transition-state theory on HSE06-D3(BJ)//r2SCAN+rVV10 predicts that ZrCl4 adsorbed on a full inhibitor layer of (dimethylamino)trimethylsilane (bound by SiMe3(NMe2) + H* → SiC3H9* + C2H7N; 2.5 per nm²), less one molecule per cell, on amorphous HfO2 with 6.7 OH per nm² (1.19 nm² cell) (remark: not checked against measurements; one patch of a glass that a learned potential made; with estimated vibrations) has an Arrhenius desorption activation energy of the intact molecule at 250 °C of 2.46 eV, a common logarithm of k_des in s⁻¹ for the molecularly adsorbed species leaving intact at 150 °C of -10.2, a common logarithm of k_des in s⁻¹ for the molecularly adsorbed species leaving intact at 250 °C of -4.6 and a common logarithm of k_des in s⁻¹ for the molecularly adsorbed species leaving intact at 350 °C of -0.8.
r2SCAN+rVV10 gives the reaction [C7H8N]* + MoCl5 → Cl* + [C7H8N]MoCl4* at a full inhibitor layer of p-toluidine (bound by toluidine → C7H8N* + ½ H2; 5.6 per nm²), less one molecule per cell, on clean TiN(100) (1.78 nm² periodic slab model) (remark: not checked against measurements; the top may be a constrained point on the way into the layer; the top of the way in, as none of the reaction's own was located) an energy of the transition state with respect to the separated reactants of 0.46 eV.
r2SCAN+rVV10 predicts that the reaction Hf(NMe2)4 → Hf(NMe2)3* + NMe2* (Hf(NMe2)4 = tetrakis(dimethylamido)hafnium) at a full inhibitor layer of benzoic acid (bound by PhCOOH → C7H5O2* + ½ H2; 2.0 per nm²) on clean W(110) surface (1.48 nm² periodic slab model) (remark: not checked against measurements; the inhibitors move aside, over an unknown barrier) has an energy of the transition state with respect to the separated reactants of 1.37 eV, an Ea from the adsorbed state of 2.28 eV, an inhibitor-induced shift in transition-state energy (inhibited minus uninhibited surface, each at its best site) of 4.96 eV and a ΔE_rxn (separated reactants → adsorbed products) of -0.50 eV.
transition-state theory on ωB97M-V//r2SCAN+rVV10 predicts that the reaction O-H* + RuCp2 → O-Ru(C5H5)* + CpH (RuCp2 = bis(cyclopentadienyl)ruthenium) on Si(100)-(2×1) surface with one OH and one H per dimer and all OH groups aligned on one side of the row (supercell area 1.18 nm², p_gas = 10 Pa) (remark: r2SCAN+rVV10 missed its lab check on sticking probabilities; with estimated vibrations) has an activation energy of the reaction from the adsorbed state, from the local Arrhenius slope at 250 °C of 2.46 eV, a common logarithm of the forward reaction rate coefficient (per second, from the adsorbed state) at 250 °C of -11.4, a log10 kr (reverse reaction, kr in s⁻¹) at 250 °C of 3.9 and a log10 γ (γ = reaction probability per collision) at 250 °C of -20.4.
r2SCAN+rVV10 gives H2O adsorbed on a full inhibitor layer of 1-hexyne (bound by BuCCH → C6H9* + ½ H2; 6.3 per nm²) on clean Ru(0001) surface (1.57 nm² periodic slab model) a change in the cell's dipole moment on adsorption (positive if its positive end points outward) of -0.04 e Å, a ΔΦ_ads of 0.05 eV, a ΔE_ZPE of adsorption of 0.03 eV and a ΔS_ads (harmonic, 250 °C, 1 bar) of -88 J/(mol K).
r2SCAN+rVV10 predicts that the reaction [C2H3O2]* + Ru(chd)(CO)3 → [C2H3O2]Ru(chd)(CO)2* + CO (Ru(chd)(CO)3 = tricarbonyl(1,3-cyclohexadiene)ruthenium) at a full inhibitor layer of acetic acid (bound by AcOH → C2H3O2* + ½ H2; 6.7 per nm²) on clean Cu(111) surface (1.48 nm² periodic slab model) (remark: an unconfirmed saddle) has a Bader net atomic charge of the reacting O at the saddle point of -1.25 e, a Bader net atomic charge of the reacting Ru at the saddle point of 0.83 e and a Bader net atomic charge of the reacting C at the saddle point of 1.15 e.
transition-state theory on r2SCAN+rVV10 predicts that the reaction [C4H9S]* + MoCl5 → Cl* + [C4H9S]MoCl4 at a full inhibitor layer of butanethiol (bound by BuSH → C4H9S* + ½ H2; 6.1 per nm²) on bare Co(0001) (1.47 nm² cell, gas at 10 Pa) (remark: not checked against measurements; a higher saddle may lie on the way; an inhibitor lifts off the surface, over an unknown barrier; from a constrained structure, not a true saddle; includes a rearrangement of the surface; the top may be a constrained point on the way into the layer; with estimated vibrations) has a log10 kr (reverse reaction, kr in s⁻¹) at 400 °C of -0.5 and a log10 γ (γ = reaction probability per collision) at 400 °C of -12.7.
rev-vdW-DF2//r2SCAN+rVV10 gives the reaction O-[C3H9Si]* + Ir(MeCp)(chd) → O-Ir(chd)* + [C3H9Si]MeCp (Ir(MeCp)(chd) = (1,3-cyclohexadiene)(methylcyclopentadienyl)iridium) at a full inhibitor layer of (dimethylamino)trimethylsilane (bound by SiMe3(NMe2) + H* → SiC3H9* + C2H7N; 2.8 per nm²) on amorphous SiO2 with 4.1 OH per nm² (1.45 nm² cell) (remark: not checked against measurements; from a constrained structure, not a true saddle; one patch of a glass that a learned potential made; the slab has a lower form) an energy of the transition state with respect to the separated reactants of 3.96 eV and an Ea from the adsorbed state of 4.49 eV.
r2SCAN+rVV10 gives the reaction RuCp2 → Ru(C5H5)* + C5H5* (RuCp2 = bis(cyclopentadienyl)ruthenium) on a-MoO3 with 4.1 OH/nm² (Mo native oxide model) (1.46 nm² periodic slab model) (remark: not checked against measurements; one patch of a glass that a learned potential made) a ΔE_rxn (separated reactants → adsorbed products) of 1.61 eV.
transition-state theory on r2SCAN+rVV10 gives the reaction Ru(cymene)(chd) → C16H21Ru* + H* (by C-H scission, and then H2O leaves to the gas, taking the surface's OH with it; Ru(cymene)(chd) = (1,3-cyclohexadiene)(p-cymene)ruthenium) on Cu2O(100) with 5.6 bridging OH/nm² (model of native copper oxide) (supercell area 1.43 nm², p_gas = 10 Pa) (remark: this method missed its lab check on sticking probabilities; a lower path may exist; an upper limit; crowded by its periodic images) a log10 of the net turnover frequency in s⁻¹ at 150 °C, neglecting competing reactions of -4.5, a log10 of the net turnover frequency in s⁻¹ at 250 °C, neglecting competing reactions of -3.6, a log10 of the net turnover frequency in s⁻¹ at 350 °C, neglecting competing reactions of -3.3 and a log10 of the net turnover frequency in s⁻¹ at 450 °C, neglecting competing reactions of -3.1.
transition-state theory on HSE06-D3(BJ)//r2SCAN+rVV10 predicts that the reaction O-H* + Ru(PhEt)(Et-chd) → O-Ru(PhEt)(Et-chd·H)* (Ru(PhEt)(Et-chd) = (1-ethyl-1,4-cyclohexadiene)(ethylbenzene)ruthenium) on 4H-SiC(0001) with each outermost Si atom capped by a single OH (supercell area 0.98 nm², p_gas = 10 Pa) (remark: r2SCAN+rVV10 missed its lab check on sticking probabilities; a lower path may exist; crowded by its periodic images; on the hexagonally stacked one of this polytype's two terraces) has an activation energy of the reaction from the adsorbed state, from the local Arrhenius slope at 250 °C of 2.00 eV, a common logarithm of the forward reaction rate coefficient (per second, from the adsorbed state) at 250 °C of -6.4, a log10 kr (reverse reaction, kr in s⁻¹) at 250 °C of 8.2 and a log10 of the forward turnover frequency in s⁻¹ at 250 °C, neglecting the reverse reaction of -12.5.
transition-state theory on ωB97M-V//r2SCAN+rVV10 predicts that bis(ethylcyclopentadienyl)ruthenium adsorbed on a full inhibitor layer of aniline (bound by aniline + OH* → C6H6N* + H2O; 3.3 per nm²), less one molecule per cell, on hydroxylated (0001) face of hexagonal La2O3 at an areal OH density of 10.0 nm⁻² (supercell area 1.20 nm², p_gas = 10 Pa) (remark: not checked against measurements; the slab has a lower form; the surface has many forms, and lower ones may exist; with estimated vibrations) has a log10 of the equilibrium fractional coverage by the intact molecule at 250 °C, ignoring reactions of -4.2.